First-principles data

Within r2SCAN+rVV10, the band of the O-H stretch of hydrogen-bonded OH bonded to Si (one mode per cell) at the reacting site before the step O-Hf(C5H5)2Cl* + H2O → O-Hf(C5H5)2(OH)* + HCl (earlier: HfCp2Cl2 binds at O-H and loses Cl as HCl) on SiO2(101) (α-cristobalite, 4.9 single silanols/nm²) (1.6 nm² supercell) (remark: not checked against measurements) is found to have a surface-normal component of the infrared intensity per cell of 160 km/mol.